Calculated properties

According to r²SCAN+rVV10, a free-standing (101) slab of polar orthorhombic (Pca21) Hf₀.₅Zr₀.₅O₂ with 8 cation layers (polar along c, Hf and Zr ordered in alternate layers, after adsorption of 4 H₂O on each face of the 37 Å² cell) (remark: not checked against measurements; it may have no barrier to the lower form; only metastable) has an average bond length d_avg of O coordinated to 3 metal atoms at the surface with negative polarization charge of 2.10 angstrom, an average net Bader charge of O with 3 cation neighbors at the P− surface of -1.31 e, a ⟨d(M–OH)⟩ for OH bound to 1 cation on the P− face of 2.08 angstrom, a mean Bader charge on OH bonded to 1 cation at the negative polar face of -0.67 e, an average M–OH distance for OH bridging 2 metal centers on the P− side of 2.15 angstrom and an average Bader charge of OH coordinated to 2 cations on the negatively polarized surface of -0.69 e.
At the non-spin-polarized r²SCAN+rVV10//rev-vdW-DF2 level, the reaction PhEt* → cyclo[C(CHCH3)CHCHCHCHCH]* + H* on Ru(10-11) (PhEt: ethylbenzene) (remark: the same calculation in rev-vdW-DF2 missed its lab check; these minima needn't be the lowest) shows a forward barrier height from the neighboring reactant-side minimum to the saddle point of 0.048 eV and a reverse activation barrier from the local minimum immediately after the transition state of 0.645 eV.